Simulation summary

- HfSiO4 in I41/amd, vanadium (V, which isn't a vacancy) on Hf's site, net spin 1 μB at charge 0 and 2 μB at charge -1: DD-r2SCAN + one-dimensional multiphonon theory with HSE06 coupling (remark: the carrier changes its orbital on the way; from an extrapolated curve; other routes probably dominate; depends on where the coupling is taken; such values missed their lab check badly, and real capture can be far faster) direct multiphonon hole capture cross-section at 300 K, charge state -1 2.4e-23 cm²